According to DFT (r2SCAN), Ca2AgIn in P4/mmm has an E_form of -0.42 eV per atom.
According to MS0, SrScAgSe3 in Cmcm has an E_form of -1.50 eV per atom.
According to rev-vdW-DF2, Zr2TaRh in P4/mmm has an E_form of -0.39 eV per atom.
According to SevenNet-0 (machine-learned potential), Cs2NaZnF6 in Fm-3m has an E_form of -2.40 eV per atom.
According to DFT (PBEsol), MnCrB2 in Amm2 has an E_form of -0.54 eV per atom.
At the PET-MAD-S 1.6 (machine-learned potential) level, Cs2AgTaSe4 in Fddd shows an E_form of -1.15 eV per atom.
According to DFT (r2SCAN), BaSr3Cu4Sb4 in C2/m has an E_form of -0.83 eV per atom.
According to DFT-LDA, ZrVNi2Ge4 in P4mm (remark: doubtful: it includes the strain energy of another functional's geometry) has an E_form of -0.45 eV per atom.
According to N12, Cs3RbC4N4 in Fmm2 has an E_form of -0.26 eV per atom.
According to DFT (PBEsol), HfMoNb2Ge2 in I4mm has an E_form of -0.37 eV per atom.
At the rev-vdW-DF2 level, SiGeS2Se2 in Imma (remark: doubtful: it includes the strain energy of another functional's geometry) shows an E_form of -0.42 eV per atom.
At the hybrid DFT (HSE06) level, AuInTe4 in C2/m shows an E_form of -0.14 eV per atom.
According to DFT (r2SCAN), Cs2PbBr4 in C2/m has an E_form of -1.75 eV per atom.
At the RPA@r2SCAN level, Ti3Te in Pm-3m shows an E_form of -0.32 eV per atom.
According to DFT (PBEsol), Ag3Cl2At in Imm2 (remark: doubtful: it relaxed to a cell whose proportions differ from the given one's by over 8%) has an E_form of -0.33 eV per atom.
At the MACE-MPA-0 (machine-learned potential) level, InGaSe3 in P6_3/mmc shows an E_form of -0.41 eV per atom.
According to r2SCAN+rVV10, MgCdSeS in P1 has an E_form of -1.13 eV per atom.
At the DFT (r2SCAN) level, Sc2InAlN4 in R-3m shows an E_form of -1.37 eV per atom.
According to DFT (PBEsol), HfPtNi2 in P4/mmm has an E_form of -0.75 eV per atom.
According to DFT (PBEsol), MgCd3Te3Se in Pm has an E_form of -0.53 eV per atom.
According to r2SCAN+SOC, Zr4CN in I-4m2 has an E_form of -1.06 eV per atom.
According to DFT (PBEsol), MoRhNi in P63/mmc has an E_form of 0.06 eV per atom.
According to PET-MAD-S 1.6 (machine-learned potential), CdHgSe2 in Cm has an E_form of -0.51 eV per atom.
At the optPBE-vdW level, NiSnO3 in R-3 shows an E_form of -1.37 eV per atom.